r²SCAN+rVV10 gives SnSb2Te (R-3m) a net moment of 0.0 μB per atom. r²SCAN+rVV10 predicts that rhombohedral CrHfNSe2 (R-3m) (remark: the magnetic order is undecided) has a net moment of 0.6 μB per atom. DFT-r2SCAN gives trigonal Nb4Mn6NiBe (P-3m1) a net moment of 0.0 μB per atom. DFT-r2SCAN gives K3Mg2Mn4Zn6P9 (Cm) a net moment of 0.0 μB per atom. DFT-r2SCAN gives SrGaSn5 (R-3m) a net moment of 0.0 μB per atom. r²SCAN+rVV10 predicts that monoclinic Sn2Sb2O5 (P2_1/c) has a net moment of 0.0 μB per atom. DFT-r2SCAN gives rutile manganese difluoride a net moment of 0.0 μB per atom. DFT-r2SCAN predicts that rhombohedral Ba4Y2Ti4O15 (R3) has a net moment of 0.0 μB per atom. DFT-r2SCAN predicts that trigonal BaMoS3 (P321) has a net moment of 0.0 μB per atom. DFT-r2SCAN gives monoclinic Li4Mg2ZnNb2S9 (C2/m) a net moment of 0.0 μB per atom. DFT-r2SCAN gives hexagonal Mo3Ge2 (P6_3/mmc) a net moment of 0.0 μB per atom. DFT-r2SCAN gives hexagonal LuScFe8B2 (P6/mmm) (remark: the magnetic order is undecided) a net moment of 0.0 μB per atom. DFT-r2SCAN gives orthorhombic Cu2TiO4 (Imma) a net moment of 0.3 μB per atom. DFT-r2SCAN predicts that Ba3LaCuAs4 (Pc) has a net moment of 0.0 μB per atom. r²SCANh gives LiRhS2 (R-3m) a net moment of 0.0 μB per atom. DFT-r2SCAN gives KTi(CN2)2 (P-3m1) (remark: the magnetic order is undecided) a net moment of 0.1 μB per atom. DFT-r2SCAN predicts that LaNbGe3 (P63/mmc) has a net moment of 0.0 μB per atom. r²SCAN+rVV10 gives monoclinic Rh2Si2Se (P2/m) a net moment of 0.0 μB per atom. r²SCAN+D4 gives Cd2SeI2 (Cmc21) a net moment of 0.0 μB per atom. DFT-HSE06 predicts that orthorhombic Mo5O12 (Pbcn) has a net moment of 0.0 μB per atom. DFT-r2SCAN predicts that orthorhombic Fe3CoB3 (Cmcm) (remark: the magnetic order is undecided) has a net moment of 1.2 μB per atom. DFT-r2SCAN predicts that tetragonal SrCrSnAs2 (I4mm) has a net moment of 0.0 μB per atom. r²SCAN+U predicts that monoclinic CaYF5 (P2_1/c) has a net moment of 0.0 μB per atom. r²SCAN+rVV10 gives tetragonal MgPd5P4 (I4/mcm) a net moment of 0.0 μB per atom. r²SCAN+rVV10 gives triclinic InTaS4 (P1) a net moment of 0.0 μB per atom. DFT-r2SCAN predicts that Al3CO2 (P21/c) has a net moment of 0.0 μB per atom. DFT-r2SCAN predicts that triclinic CuAlSn2 (P-1) has a net moment of 0.0 μB per atom. r²SCAN+rVV10 predicts that orthorhombic Hg3(SO4)S2 (Cmc2_1) has a net moment of 0.0 μB per atom. DFT-r2SCAN gives tetragonal VMnH4 (I4_1/amd) a net moment of 0.0 μB per atom. r²SCAN+rVV10 predicts that rhombohedral chromium trihydride (R-3c) has a net moment of 0.0 μB per atom. DFT-r2SCAN predicts that cubic TaPt3 (Pm-3m) has a net moment of 0.0 μB per atom. r²SCAN+rVV10 gives Mg3O2(TeO3) (P63mc) a net moment of 0.0 μB per atom.